First-principles data

the reaction 8 RuAl(s) + Ru3(CO)12(g) → 4 Al2O3(s) + 11 Ru(s) + 12 C(s) by RPBE//rev-vdW-DF2 (remark: this method missed its lab check, putting depositions too far uphill) → ΔE$_{el}$ for the reaction -25.85 eV, Δ$_r$G at 200 °C, p$_i$ = 1 bar for every gas -22.04 eV, Δ$_r$G at 300 °C, p$_i$ = 1 bar for every gas -21.27 eV, Δ$_r$G at 400 °C, p$_i$ = 1 bar for every gas -20.48 eV
reaction Ru(C2H5)Cp(CO)2(g) + 5 NH3(g) → Ru(s) + C2H4(g) + 5 HCN(g) + 2 CO(g) + 8 H2(g) by optB88-vdW//rev-vdW-DF2 (remark: this method missed its lab check, putting depositions too far uphill) → ΔE$_{el}$ for the reaction 12.11 eV, Δ$_r$G at 200 °C, p$_i$ = 1 bar for every gas 3.53 eV, Δ$_r$G at 300 °C, p$_i$ = 1 bar for every gas 2.17 eV, Δ$_r$G at 400 °C, p$_i$ = 1 bar for every gas 0.78 eV
reaction RhF6(g) + B2H6(g) → Rh(s) + 2 BF3(g) + 3 H2(g) by optB88-vdW//rev-vdW-DF2 (remark: this method missed its lab check, putting depositions too far uphill) → ΔE$_{el}$ for the reaction -13.47 eV, Δ$_r$G at 200 °C, p$_i$ = 1 bar for every gas -15.53 eV, Δ$_r$G at 300 °C, p$_i$ = 1 bar for every gas -15.90 eV, Δ$_r$G at 400 °C, p$_i$ = 1 bar for every gas -16.27 eV
NiSi$_2$(s) formation via Ni(PF$_3$)$_4$(g) + 2 SiH$_3$N(CH$_3$)$_2$(g) → NiSi$_2$(s) + 4 PF$_3$(g) + 2 CH$_3$NCH$_2$(g) + 4 H$_2$(g) by rev-vdW-DF2 (remark: this method missed its lab check, putting depositions too far uphill) → ΔE$_{el}$ for the reaction 3.44 eV, Δ$_r$G at 200 °C, p$_i$ = 1 bar for every gas -1.80 eV, Δ$_r$G at 300 °C, p$_i$ = 1 bar for every gas -2.74 eV, Δ$_r$G at 400 °C, p$_i$ = 1 bar for every gas -3.68 eV
balanced reaction Mo(CH$_2$CHCH$_2$)$_4$(g) + 12 HCOOH(g) ⟶ Mo(s) + 22 H$_2$(g) + 24 CO(g) by RPBE//rev-vdW-DF2 (remark: this method missed its lab check, putting depositions too far uphill) → ΔE$_{el}$ for the reaction 24.10 eV, Δ$_r$G at 200 °C, p$_i$ = 1 bar for every gas -3.36 eV, Δ$_r$G at 300 °C, p$_i$ = 1 bar for every gas -7.93 eV, Δ$_r$G at 400 °C, p$_i$ = 1 bar for every gas -12.52 eV
reaction IrCp(CO)2(g) + 1/2 chd(g) → Ir(s) + 1/2 C6H6(g) + CpH(g) + 2 CO(g), chd: 1,3-cyclohexadiene by optB88-vdW//rev-vdW-DF2 (remark: this method missed its lab check, putting depositions too far uphill) → ΔE$_{el}$ for the reaction 1.00 eV, Δ$_r$G at 200 °C, p$_i$ = 1 bar for every gas -0.49 eV, Δ$_r$G at 300 °C, p$_i$ = 1 bar for every gas -0.77 eV, Δ$_r$G at 400 °C, p$_i$ = 1 bar for every gas -1.05 eV
reaction 2 RuCl4(g) + 7/3 Si3H8(g) → Ru2Si3(s) + 4 SiCl2(g) + 28/3 H2(g) by RPBE//rev-vdW-DF2 (remark: this method missed its lab check, putting depositions too far uphill) → ΔE$_{el}$ for the reaction -7.24 eV, Δ$_r$G at 200 °C, p$_i$ = 1 bar for every gas -12.46 eV, Δ$_r$G at 300 °C, p$_i$ = 1 bar for every gas -13.43 eV, Δ$_r$G at 400 °C, p$_i$ = 1 bar for every gas -14.41 eV
the reaction Ti(N(CH3)2)4(g) + Al(CH3)3(g) + 7/2 H2(g) → TiAl(s) + 4 HN(CH3)2(g) + 3 CH4(g) by rev-vdW-DF2 (remark: this method missed its lab check, putting depositions too far uphill) → ΔE$_{el}$ for the reaction -1.08 eV, Δ$_r$G at 200 °C, p$_i$ = 1 bar for every gas -1.31 eV, Δ$_r$G at 300 °C, p$_i$ = 1 bar for every gas -1.48 eV, Δ$_r$G at 400 °C, p$_i$ = 1 bar for every gas -1.64 eV